Computed values

Ca2N2I (C2/c, No. 15) / HSE / calculated E_gap 0.00 eV
HfZr5N6 (P-6m2), neutral Zr vacancy (site 3 of 3), 48-atom cell / r²SCAN / density of states N(E) averaged over approximately EF ± 0.4 eV 0.251 states/eV per atom
Co3NiAg2Al15 (Cm) / MACE-MPA-0 (machine-learned potential) / vt (polycrystal) 2.870 km/s / elastic Debye temperature θD 389.4 K
InCu2Si (P21/m, No. 11) / r²SCAN / lattice parameter a 4.025 Å / b-axis length 4.958 Å / c 6.362 Å / density 7.149 g/cm3 / mean nearest-neighbour distance 2.485 Å / interaxial angle β in the conventional cell 98.91 degrees
Ga2Ni2Sr(010) surface (Fddd, No. 70), 7.8-Å-thick slab / HSE / density of states N(E) averaged over approximately EF ± 0.2 eV 0.436 states/eV per atom
W2RhCo (I4/mmm), Ni substituting for Rh, 1 in 8 / GGA-PBEsol / density of states N(E) averaged over approximately EF ± 0.4 eV 0.638 states/eV per atom
BiIrP(110) surface (P21/c, No. 14), 8.6-Å-thick slab / HSE / vacuum work function 4.25 eV
UHg2 (P6/mmm) / MS-B86bl / net spin moment 1.10 μB/atom
MoP2 (Cmc21), N substituting for P (5-fold site), 1 in 24 / GGA-PBEsol / substitution energy E_sub 1.86 eV
Mo4S4Se3Te (Cm, No. 8), neutral interstitial tellurium (Te_i), 24-atom host supercell, chemical potentials taken from the elemental phases / MS-PBEl (remark: doubtful: it includes the strain energy of another functional's geometry) / ΔEf 3.29 eV
Ti2S3 (P-31c, No. 163) / GFN1-xTB (tight binding) / density of states N(E) averaged over approximately EF ± 0.4 eV 2.591 states/eV per atom
ordered InP0.375As0.625 (P3m1, No. 156), mercury-on-indium substitution (Hg_In) (site 3 of 8), 1/24 substitution / r²SCAN (remark: doubtful) / total spin moment per cell 0.453 μB / largest atomic spin magnetic moment 0.041 μB